Calculated properties

HSE06 run on BaAlGaB2O7 in R3 (remark: doubtful: it includes the strain energy of another functional's geometry) finished: energy of mixing from BaGa2B2O7 and BaAl2B2O7 in the R32 structure = -1.759 meV/atom